crystal	symmetry	case	experimental value	theory	remark	result
AgZn2GaS4	Ama2	-	-	mBJ	-	hole mass (harmonic mean over directions) 0.852 m_e
Zn$_{2}$PbO$_{3}$	No. 71	at 2.5 GPa	-	AM05	-	hole mass (harmonic mean over directions) 0.760 m_e
Cs$_{2}$HAuBr$_{6}$	No. 139	-	-	HSE06	doubtful	hole mass (harmonic mean over directions) 1.900 m_e
SnMg$_{2}$SiN$_{4}$	No. 121	at 1.5 GPa	-	PBEsol	-	hole mass (harmonic mean over directions) 1.437 m_e
NiRbO$_{6}$I	No. 149	at 6 GPa	-	LDA	-	hole mass (harmonic mean over directions) 3.314 m_e
alpha-rhombohedral boron	-	+2.4% biaxial strain in the (11-20) plane	unstrained B (β-rhombohedral, R-3m): hole mass = 1.8 m_e	LDA	-	hole mass (harmonic mean over directions) 0.309 m_e
Pb$_{4}$S$_{2}$SeTe	No. 160	R3m order with 10% unlike pairs	-	r2SCAN	-	hole mass (harmonic mean over directions) 0.230 m_e; energy relative to the R-3m order with 40% unlike pairs 0.802 meV/atom
SnHfSi$_{2}$O$_{8}$	No. 119	-	-	LAK	-	hole mass (harmonic mean over directions) 2.240 m_e